* monoclinic Ba2LaOsO6 (C2/m): DFT-r2SCAN E(VB) − E(VB−1) in the spin channel of the valence-band maximum 0.24 eV
* rhombohedral RbGdTe2 (R-3m): r2SCAN+rVV10 E(VB) − E(VB−1) in the spin channel of the valence-band maximum 0.00 eV
* monoclinic LiAg2US4 (P2/m): DFT-r2SCAN E(VB) − E(VB−1) in the spin channel of the valence-band maximum 0.40 eV
* triclinic ScCrV2O6 (P1): r2SCAN+U E(VB) − E(VB−1) in the spin channel of the valence-band maximum 0.06 eV
* triclinic TcHICl6 (P1): r2SCAN+rVV10 E(VB) − E(VB−1) in the spin channel of the valence-band maximum 0.08 eV
* monoclinic K2Mn3S4 (P2/c): DFT-r2SCAN E(VB) − E(VB−1) in the spin channel of the valence-band maximum 0.20 eV
* trigonal CaMnSe2 (P-3m1): DFT-r2SCAN E(VB) − E(VB−1) in the spin channel of the valence-band maximum 0.12 eV
* triclinic Tl2NiAs2O6 (P-1): r2SCAN+U+rVV10 E(VB) − E(VB−1) in the spin channel of the valence-band maximum 0.13 eV
* MgMnGe2O6 (P21/c): r2SCAN+U E(VB) − E(VB−1) in the spin channel of the valence-band maximum 0.02 eV
* KCdPuBr6 (P-31c): r2SCAN+rVV10 E(VB) − E(VB−1) in the spin channel of the valence-band maximum 0.00 eV, energy offset to the valence-band maximum of the other spin channel 1.73 eV
* Cs2VTe3 (Cmcm): r2SCAN+rVV10 E(VB) − E(VB−1) in the spin channel of the valence-band maximum 0.00 eV
* monoclinic Pb2InNpBr8 (P2/m): r2SCAN+rVV10 E(VB) − E(VB−1) in the spin channel of the valence-band maximum 0.07 eV
* orthorhombic BaMn2O4(O2)2 (Fddd): DFT-r2SCAN E(VB) − E(VB−1) in the spin channel of the valence-band maximum 0.00 eV
* rhombohedral CmH2At (R-3m): r2SCAN+rVV10 E(VB) − E(VB−1) in the spin channel of the valence-band maximum 0.14 eV
* SnMoF5 (C2/c): r2SCAN+U E(VB) − E(VB−1) in the spin channel of the valence-band maximum 0.19 eV
* Rb3YNp2Te6 (C2/m): r2SCAN+rVV10 E(VB) − E(VB−1) in the spin channel of the valence-band maximum 0.10 eV